First-principles data

Sr2RuInO6 (No. 225) by HSE06 (remark: not the ground state) → conduction-band effective mass 1.59 m_0
Ba2GeS2Se2 (P21/m) by r2SCAN → hole eff. mass (directional harmonic avg.) 0.728 m_0, maximum phonon frequency at Γ (simulation cell) 397.4 cm^-1
HfAg2In (Fm-3m) by SCAN → computed Eg 0.00 eV
ordered MgTe0.75Se0.25 (No. 25) by PBEsol → mean atomic volume 31.4 Å3/atom
Cu2ZnGeTe4 (I-4), +2% uniaxial strain along [100] by r2SCAN → energy difference ΔE with respect to the unstrained lattice 1.640 meV atom⁻¹, σ (uniaxial, tension positive) 0.979 GPa
Ti2ZnN MAX phase, +2.4% strain along the [1-100] axis, no transverse cell relaxation by HSE06 → electronic density of states near the Fermi level (within about 0.2 eV) 0.330 states/eV per atom, energy difference ΔE with respect to the unstrained lattice 7.725 meV atom⁻¹, σ (uniaxial, tension positive) 7.684 GPa
wurtzite BeO (P63mc) by PBEsol → bulk modulus B0 217 GPa; vs observed: bulk modulus = 210 GPa (bromellite)
CaHe2TiF6 (No. 225), in the CaHe2ZrF6 lattice by HSE06 → computed minimum direct band gap 6.838 eV
Ni2Te (Cmcm) by r2SCAN → electronic density of states near the Fermi level (within about 0.2 eV) 1.057 states/eV per atom
Ge2Sn4Se5Te (No. 156), biaxial ε∥ = -1%, (11-20) plane by N12 → mean atomic volume 26.1 Å3/atom
Ga2InAsSb2 (Imm2) by HSE06 → mean atomic volume 28.7 Å3/atom
Na2YCuI5Br (No. 1) by LDA → computed Eg 2.40 eV